First-principles data

- BaPbGa4O8 [Pm], constrained to the BaPbAl4O8 lattice: r2SCAN average nearest-neighbor distance ⟨dNN⟩ 1.909 Å, mean distance d_avg of the 4 nearest atoms from the Ga site 1.831 Å
- Ti3Se2Te4 [P-3m1], on the lattice of Zr3Se2Te4: rVV10 average nearest-neighbor distance ⟨dNN⟩ 2.781 Å, mean distance d_avg of the 6 nearest atoms from the Ti site 2.781 Å
- Ba2SnTiO6 [Fm-3m], under uniaxial strain of -4.5% in the [110] direction, other dimensions fixed: HSE06 average nearest-neighbor distance ⟨dNN⟩ 2.110 Å, d_min(Sn–first shell) 2.029 Å, d_max from Sn to its first coordination shell 2.072 Å
- RbBrF [I4/mmm], constrained to the RbClF lattice: HSE06 average nearest-neighbor distance ⟨dNN⟩ 2.476 Å, mean distance d_avg of the 2 nearest atoms from the Br site 2.378 Å
- MoVTe4 [P-3m1], (0001) in-plane biaxial strain of +2%, no out-of-plane cell relaxation: r2SCAN+rVV10 average nearest-neighbor distance ⟨dNN⟩ 2.735 Å, d_min(Mo–first shell) 2.746 Å, d_max from Mo to its first coordination shell 2.747 Å
- manganese selenide (MnSe) [P-3m1], (0001) in-plane biaxial strain of +2%, no out-of-plane cell relaxation: r2SCAN+rVV10 average nearest-neighbor distance ⟨dNN⟩ 2.547 Å, d_min(Mn–first shell) 2.547 Å, d_max from Mn to its first coordination shell 3.124 Å
- Li7Cu [Cmmm], constrained to the Ag7Cu lattice: PBEsol average nearest-neighbor distance ⟨dNN⟩ 2.663 Å, mean distance d_avg of the 12 nearest atoms from the Li site 2.857 Å
- Ba2IrN6 [Fm-3m], constrained to the Ba2IrO6 lattice: r2SCAN average nearest-neighbor distance ⟨dNN⟩ 2.148 Å
- Mn4PdPt [Amm2], on the lattice of Mn4PdNi: PBEsol average nearest-neighbor distance ⟨dNN⟩ 2.377 Å, mean distance d_avg of the 12 nearest atoms from the Pt site 2.568 Å
- ScGeBiTe4, sheet, +0.5% biaxial strain in its plane: HSE06 average nearest-neighbor distance ⟨dNN⟩ 2.957 Å, out-of-plane distance between the outermost atoms 10.58 Å, d_min(Te–first shell) 2.854 Å, d_max from Te to its first coordination shell 3.257 Å
- Ge2Si7C [Imm2], +3% [010]/[100] shear strain: r2SCAN average nearest-neighbor distance ⟨dNN⟩ 2.260 Å, d_min(Ge–first shell) 2.175 Å, d_max from Ge to its first coordination shell 2.358 Å
- CoCu2 [P-3m1], (0001) in-plane biaxial strain of +3%, no out-of-plane cell relaxation: PBEsol average nearest-neighbor distance ⟨dNN⟩ 2.530 Å, d_min(Cu–first shell) 2.530 Å, d_max from Cu to its first coordination shell 2.560 Å
- Mg2AgAl [P6_3/mmc], constrained to the Mg2CuAl lattice: r2SCAN average nearest-neighbor distance ⟨dNN⟩ 2.652 Å, mean distance d_avg of the 11 nearest atoms from the Ag site 2.769 Å
- VMoB [Cmcm], constrained to the TaMoB lattice: r2SCAN average nearest-neighbor distance ⟨dNN⟩ 2.234 Å, mean distance d_avg of the 6 nearest atoms from the V site 2.378 Å
- InGa2TeSe2, atomically thin sheet, ΔL/L0 = +3% along the in-plane direction orthogonal to a shortest lattice vector, other dimensions clamped: r2SCAN average nearest-neighbor distance ⟨dNN⟩ 2.551 Å, out-of-plane distance between the outermost atoms 5.244 Å, d_min(Te–first shell) 2.646 Å, d_max from Te to its first coordination shell 2.812 Å
- PoBiBr [P3m1], under uniaxial strain of +3% in the [11-20] direction, other dimensions fixed: HSE06+D3 average nearest-neighbor distance ⟨dNN⟩ 3.101 Å, d_min(Bi–first shell) 3.084 Å, d_max from Bi to its first coordination shell 3.143 Å
- HfGeO4 [I41/a], +6.75% shear strain between [110] and [001]: HSE06 (remark: doubtful: two programs disagree under PBEsol) average nearest-neighbor distance ⟨dNN⟩ 1.822 Å, d_min(O–first shell) 1.764 Å, d_max from O to its first coordination shell 1.769 Å
- Ba2CaCu2Tl2O8 [I4/mmm], +2.4% uniaxial strain along [100], other dimensions held: r2SCAN average nearest-neighbor distance ⟨dNN⟩ 2.111 Å, d_min(Cu–first shell) 1.924 Å, d_max from Cu to its first coordination shell 1.970 Å
- Y4Ir3Au [P4/mmm], under uniaxial strain of +3% in the [100] direction, other dimensions fixed: r2SCAN average nearest-neighbor distance ⟨dNN⟩ 2.995 Å, d_min(Y–first shell) 2.961 Å, d_max from Y to its first coordination shell 3.499 Å
- BaVI4 [P2/m], spins 120° spiral: rev-vdW-DF2 average nearest-neighbor distance ⟨dNN⟩ 2.975 Å
- ZnGa3 [P4/mmm], under uniaxial strain of +1.5% in the [110] direction, other dimensions fixed: r2SCAN average nearest-neighbor distance ⟨dNN⟩ 2.772 Å, d_min(Zn–first shell) 2.772 Å, d_max from Zn to its first coordination shell 2.867 Å
- TiNb2TaC4 [P2/m], +3.6% [100]/[010] shear strain: r2SCAN average nearest-neighbor distance ⟨dNN⟩ 2.191 Å, d_min(Nb–first shell) 2.207 Å, d_max from Nb to its first coordination shell 2.260 Å
- Sr7In3O2 [Cmmm], under uniaxial strain of +2% in the [100] direction, other dimensions fixed: r2SCAN average nearest-neighbor distance ⟨dNN⟩ 2.801 Å, d_min(In–first shell) 3.398 Å, d_max from In to its first coordination shell 3.797 Å
- Mg2TiPb [P4/mmm], constrained to the Mg2TiHg lattice: r2SCAN average nearest-neighbor distance ⟨dNN⟩ 2.963 Å, mean distance d_avg of the 12 nearest atoms from the Pb site 3.001 Å